Simulation summary

With MACE-MPA-0 (machine-learned potential), we obtain for Bi$_{2}$O$_{5}$ in Cmmm, orthorhombic a heat of formation of -0.7 eV per atom.

With PBE+U, we obtain for MnSrOF$_{4}$ in Fdd2, orthorhombic a heat of formation of -3.0 eV per atom.

With DFT-PBE, we obtain for GaScLa$_{2}$O$_{6}$ in P4/mmm, tetragonal (remark: doubtful: it includes the strain energy of another functional's geometry) a heat of formation of -2.9 eV per atom.

Calculations on perovskite-type rubidium niobate in Amm2, orthorhombic with DFT (LDA) yield a heat of formation of -2.9 eV per atom.

With SCAN, we obtain for SrSnO$_{3}$ (strontium stannate) in P4/mbm, tetragonal (remark: doubtful: it includes the strain energy of another functional's geometry) a heat of formation of -2.5 eV per atom.

Calculations on ordered Hf$_{0.25}$Zr$_{0.75}$O$_{2}$ in Pmm2, orthorhombic with DFT-r2SCAN yield a heat of formation of -3.5 eV per atom.

When ZrN (Fm-3m) is measured, the formation enthalpy is -87 kcal/mol (298 K). Calculations on ZrN in P63/mmc with SevenNet-l3i5 (machine-learned potential) yield a heat of formation of -1.4 eV per atom.

Calculations on β-GaAlO3 in C2/m with WC (remark: doubtful: it includes the strain energy of another functional's geometry) yield a heat of formation of -2.4 eV per atom.

With PET-OMAD-S (machine-learned potential), we obtain for MgCdHgSe3 in P3m1 a heat of formation of -0.7 eV per atom.

Calculations on PtNiCo3 in P3m1 with DFT-PBEsol yield a heat of formation of 0.2 eV per atom.

With DFT (LDA), we obtain for GeSiCSn in P3m1, trigonal (remark: doubtful: it includes the strain energy of another functional's geometry) a heat of formation of 0.5 eV per atom.

With WC, we obtain for GaLuO$_{3}$ in C2/m, monoclinic (remark: doubtful: it includes the strain energy of another functional's geometry) a heat of formation of -2.6 eV per atom.

With DFT (LDA), we obtain for TiSc$_{2}$SrO$_{6}$ in R32, rhombohedral a heat of formation of -3.4 eV per atom.

With WC, we obtain for ordered Sn$_{0.25}$Si$_{0.75}$Se$_{2}$ in P$\bar{4}$, tetragonal (remark: doubtful: it includes the strain energy of another functional's geometry) a heat of formation of -0.4 eV per atom.

Calculations on SnPb in I$\bar{4}$m2, tetragonal with DFT-r2SCAN yield a heat of formation of 0.1 eV per atom.

With DFT-PBE, we obtain for In$_{5}$N$_{3}$As$_{2}$ in I$\bar{4}$m2, tetragonal a heat of formation of 0.1 eV per atom.

Calculations on ordered Ge$_{1.5}$Sn$_{1.5}$N$_{4}$ in Pm, monoclinic with PET-OMat-S (machine-learned potential) yield a heat of formation of 0.2 eV per atom.

Calculations on BiGaFe$_{3}$Cr$_{3}$ in Pm, monoclinic with DFT-PBEsol yield a heat of formation of 0.3 eV per atom.

Calculations on Ga$_{7}$P$_{2}$As$_{5}$ in R3m, rhombohedral with DFT-PBEsol yield a heat of formation of -0.3 eV per atom.

Calculations on GaSrLi$_{3}$Te$_{4}$ in P$\bar{4}$3m, cubic with DFT-PBE yield a heat of formation of -0.7 eV per atom.

Calculations on PbCaHf2O6 in P4/mmm with DFT-PBE yield a heat of formation of -2.9 eV per atom.

With SevenNet-0 (machine-learned potential), we obtain for AsIn$_{3}$O$_{6}$ in R3, rhombohedral a heat of formation of -1.4 eV per atom.

With SevenNet-l3i5 (machine-learned potential), we obtain for Y$_{2}$NClI$_{2}$ in P$\bar{4}$m2, tetragonal a heat of formation of -1.1 eV per atom.

With DFT (LDA), we obtain for ZrSe$_{2}$ (zirconium diselenide) in P6$_{3}$/mmc, hexagonal (remark: doubtful: it includes the strain energy of another functional's geometry) a heat of formation of -1.2 eV per atom.

Measurements on HfN (Fm-3m) find a formation enthalpy of -369.4 kJ/mol (NaCl type). With DFT-PBEsol, we obtain for rock-salt HfN in Fm-3m (remark: doubtful) a heat of formation of -1.9 eV per atom.

With DFT-PBEsol, we obtain for AlInSe$_{3}$ in R$\bar{3}$, rhombohedral a heat of formation of -0.6 eV per atom.

With DFT-PBE, we obtain for CdV$_{2}$O$_{6}$ (cadmium metavanadate) in C2/m, monoclinic a heat of formation of -2.1 eV per atom.

Calculations on ordered W$_{0.5}$Mo$_{0.5}$N in Cm, monoclinic with PET-MAD-S 1.6 (machine-learned potential) yield a heat of formation of -0.5 eV per atom.

Calculations on ordered Hg$_{0.5}$Mg$_{0.5}$Se$_{0.5}$Te$_{0.5}$ in P4/mmm, tetragonal with DFT (LDA) yield a heat of formation of -0.5 eV per atom.

With DFT-PBEsol, we obtain for ScGdSi$_{4}$ in I$\bar{4}$m2, tetragonal a heat of formation of -0.6 eV per atom.

Calculations on Pb3SnTi2O9 in Pmm2 with SevenNet-l3i5 (machine-learned potential) yield a heat of formation of -2.0 eV per atom.

With DFT-PBE, we obtain for Si$_{3}$CSn$_{2}$ in P3m1, trigonal a heat of formation of 0.7 eV per atom.